Q: What does r²SCAN+rVV10 give for C12H19Cl3O3Si2 [P-1]?
A: The hole effective mass mh* at 19° from [010] is 6.0 m₀ and the hole effective mass at 23° from the a* axis is 7.5 m₀.

Task: estimate the DFT-HSE06 result for Fe(NH3)2C2O4 [C2/c].
Answer: max. abs. magnetic moment per Fe atom (within atomic spheres) 3.51 μ_B

Q: What does r²SCAN+rVV10 give for Y5SiTe5 [C2/m]?
A: The density of states at the Fermi level is 0.22 per eV per atom.

Task: estimate the DFT-r2SCAN result for BaAu6Al [R-3m] (remark: metallic, and in good metals electrons carry most of the heat).
Answer: Pugh's ratio B/G 4.97, longitudinal sound velocity 2.99 km s⁻¹, transverse sound velocity 1.19 km s⁻¹, mean sound velocity vm 1.35 km s⁻¹, Debye temperature 142 K and minimum lattice thermal conductivity κ_min 0.37 W m-1 K-1

Q: What does DFT-r2SCAN give for vanadium palladium phosphide (VPd5P) [P4/mmm]?
A: The imaginary part of the interband dielectric function at 3 eV is 16 and the imaginary part of the interband dielectric function at 5 eV is 6.9.

Q: What does r²SCAN+rVV10 give for KBeCrTe3 [Cmcm]?
A: The Cr local moment is 3.24 μ_B.

Q: What does DFT-r2SCAN give for lanthanum aluminum germanide (La2AlGe6) [C2/m]?
A: The mean atoms-in-molecules (AIM) basin volume for La is 22.6 Å^3, the mean atoms-in-molecules (AIM) basin volume for Al is 9.5 Å^3 and the mean atoms-in-molecules (AIM) basin volume for Ge is 23.9 Å^3.

Task: estimate the DFT-r2SCAN result for CaPd4ZnSn2 [R-3m].
Answer: C_abs/V of a small sphere in water (400–700 nm) 30 μm²/μm³ and C_abs/V of a small sphere in water (700–1350 nm) 5.1 μm²/μm³

Task: estimate the DFT-r2SCAN result for the Cr-Mn-Ni-Ga compound CrMnNiGa [F-43m].
Answer: CIE 1976 lightness 73, a* 0.00, yellowness (b*) 5 and CIE 1976 a,b chroma 5

Task: estimate the DFT-HSE06 result for 4BS (Pb5O4(SO4)).
Answer: calculated minimum vertical gap between the valence and conduction bands 3.51 eV, calculated fundamental gap including spin–orbit effects 3.32 eV and calculated smallest direct gap including spin–orbit coupling (SOC) 3.39 eV

Task: estimate the r²SCAN+rVV10 result for DyPaPo4 [Imm2].
Answer: mean atoms-in-molecules (AIM) basin volume for Dy 18.5 Å^3, mean atoms-in-molecules (AIM) basin volume for Pa 23.9 Å^3 and mean atoms-in-molecules (AIM) basin volume for Po 38.6 Å^3

Task: estimate the DFT-r2SCAN result for the Ag-Zn-Ga-Sn compound Ag7Zn2GaSn2 [Cmmm].
Answer: Ag 4d electron count per atom (filled states) 9.8, occupied Ag 4d band center relative to the Fermi level -5.08 eV, Zn 3d electron count per atom (filled states) 10, occupied Zn 3d band center relative to the Fermi level -7.71 eV, Ga 4s electron count per atom (filled states) 1.5 and occupied Ga 4s band center relative to the Fermi level -6.23 eV